DFT results

tetragonal rutile SnO2, V_O-V_Sn complex, charge -1, spin 1/2, about C1 symmetry, nucleus: Sn with 6 O at 1.97 to 2.10 Å, 5.04 Å from the atom with the most spin by HSE06 (remark: the isotropic part lacks core polarization) => A(¹¹⁹Sn) principal value (smallest in magnitude) 10.4 MHz, intermediate-magnitude principal value of the ¹¹⁹Sn hyperfine tensor 12.9 MHz, A(¹¹⁹Sn) principal value (largest in magnitude) 13.0 MHz